Simulation summary

TaNb2VN4 (space group Pmm2, No. 25), (001) biaxial strain, ε = +2% by r2SCAN meta-GGA → lattice constant a 2.967 Å, lattice constant b 5.768 Å, lattice constant c 4.967 Å, density 9.253 g/cm³, mean distance to the nearest neighbour 2.183 Å, shortest distance from V to its first shell of neighbours 2.172 Å
C15H10Se2 (space group P-1) by r2SCAN-L (remark: doubtful: it includes the strain energy of another functional's geometry) → formation energy 0.0 eV per atom
SrSiOSe2 (space group P2_12_12_1, No. 19), lattice fixed to that of SrGeOSe2 by r2SCAN meta-GGA → calculated band gap 3.9 eV
In3Ga4Sb3As4 (space group R3m, No. 160) by DFT (PBEsol) → volume 28 Å³ per atom